First-principles data

Formula & Space group & Functional & Remark & Energy of mixing from Ba2RuAlO6 and Ca2RuAlO6 in the Fm-3m structure [meV/atom] \\
\hline
cubic AlBaCaO$_6$Ru & F-43m, cubic & r2SCAN+D3(BJ) & not the ground state; doubtful: the cell and its end members may not have kept one structure & 24.80 \\